Simulation summary

DD-r2SCAN predicts that Cd on Si's site in α-quartz SiO2 (P3221) (net spin 4 μB at charge +2 and 3 μB at charge +1, in a metastable form at charge +1) (remark: the same atoms are lower as another defect; the spin is unsure; such barriers missed their lab check, and real ones can be far lower) has a hole capture barrier E$_b$ (classical, CCD, initial charge state q = +1) of 0.06 eV and a non-radiative hole-capture barrier by Marcus theory, starting from charge state +1 of 0.04 eV.